First-principles data

C16 FeZr₂, (101)-oriented surface, 8.3 Å thick film by PBEsol → average distance from each atom to its closest neighbor 2.511 Å, slab thickness d between the centres of the outermost atoms 6.776 Å, shortest interatomic distance 2.455 Å
tetragonal HfO₂ (space group P4₂/nmc, No. 137), (100)-oriented surface, 3.6 Å thick film by PBE → average distance from each atom to its closest neighbor 1.995 Å, slab thickness d between the centres of the outermost atoms 1.888 Å, shortest interatomic distance 1.995 Å
AsNbS4 (space group Cm), sheet, 1 layer by PBE+D3(BJ) → average distance from each atom to its closest neighbor 2.395 Å, thickness between the outermost atoms 3.282 Å, unit-cell edge length a 3.390 Å, unit-cell parameter b 6.058 Å
monoclinic Ti₃CN₂ (space group C2/c, No. 15), (010)-oriented surface, 9.0 Å thick film by PBEsol → average distance from each atom to its closest neighbor 2.045 Å, slab thickness d between the centres of the outermost atoms 7.567 Å, shortest interatomic distance 1.990 Å
1T-VS2 (space group P-3m1), sheet, 4 layers by r2SCAN+D3(BJ) → average distance from each atom to its closest neighbor 2.335 Å, thickness between the outermost atoms 20.27 Å, mean layer spacing 5.790 Å
tetragonal TlNi₂Se₂ (space group I4/mmm, No. 139), (101)-oriented surface, 7.3 Å thick film by PBEsol → average distance from each atom to its closest neighbor 2.358 Å, slab thickness d between the centres of the outermost atoms 6.388 Å, shortest interatomic distance 2.213 Å
monoclinic ordered Mg₀.₅Zn₀.₅I₂ (space group P2/m, No. 10), two-dimensional crystal, 2-layer by PBE+D3(BJ) → average distance from each atom to its closest neighbor 2.867 Å, thickness between the outermost atoms 10.15 Å, mean layer spacing 6.801 Å
WC-type NbN (space group P6̄m2, No. 187), (112̄0)-oriented surface, 7.4 Å thick film by PBEsol → average distance from each atom to its closest neighbor 2.130 Å, slab thickness d between the centres of the outermost atoms 5.681 Å, shortest interatomic distance 2.042 Å
tetragonal AlZr₂N₃ (space group I4/mmm, No. 139), (001)-oriented surface, 13.3 Å thick film by PBEsol → average distance from each atom to its closest neighbor 2.054 Å, slab thickness d between the centres of the outermost atoms 10.82 Å, shortest interatomic distance 1.934 Å
tetragonal LiGe (space group I4₁/a, No. 88), (110)-oriented surface, 7.0 Å thick film by PBE → average distance from each atom to its closest neighbor 2.645 Å, slab thickness d between the centres of the outermost atoms 5.864 Å, shortest interatomic distance 2.547 Å
tetragonal BiIn (space group P4/nmm, No. 129), (100)-oriented surface, 9.9 Å thick film by PBE → average distance from each atom to its closest neighbor 3.140 Å, slab thickness d between the centres of the outermost atoms 7.313 Å, shortest interatomic distance 3.123 Å
tetragonal ordered MgS₀.₈Te₀.₂ (space group I4̄m2, No. 119), (100)-oriented surface, 8.3 Å thick film by PBEsol → average distance from each atom to its closest neighbor 2.431 Å, slab thickness d between the centres of the outermost atoms 6.944 Å, shortest interatomic distance 2.378 Å